DFT results

r2SCAN+rVV10 run on alpha-cristobalite SiO₂ (101) surface carrying 4.9 × 10¹⁴ single silanols/cm², band of the O-H stretch of weakly hydrogen-bonded OH bonded to Si (the lower in wavenumber of 2 such; one mode per cell) at the reacting site before the step Ga-O-H* + HfCl4 → Ga-O-HfCl3* + HCl (earlier: GaMe3 binds at O-H and loses Me as CH4, then H2O replaces the grafted group's Me with OH, releasing CH4 (twice)), 1.6 nm² cell finished: d_avg of the bonds involved in the stretching mode = 0.967 angstrom, Cartesian IFC between the bonded atoms in the bond direction = 47.8 eV/Å², length of the H···O hydrogen bond = 2.40 angstrom